DFT results

Compound; Space group; Theory; Remark; Result
Nb2V3Mo2; R-3m; HSE06; doubtful: this method may have relaxed the cell to another structure than the given one; electronic DOS in a window of about ±0.2 eV centered on the Fermi energy 0.867 states/eV per atom
intermetallic La2Cu6Al; P-3m1; MS-PBEl; -; electronic DOS in a window of about ±0.2 eV centered on the Fermi energy 0.541 states/eV per atom
intermetallic Mg5Y; P4/mmm; BEEF-vdW; -; "electronic DOS in a window of about ±0.2 eV centered on the Fermi energy 0.566 states/eV per atom; E − E(Cmmm) 9.93 meV/atom"
intermetallic CuCo2Sn2; Pmma; WC; -; "electronic DOS in a window of about ±0.2 eV centered on the Fermi energy 0.679 states/eV per atom; spin polarization around the Fermi energy -16.23 %; maximum site-projected spin moment 0.310 μB"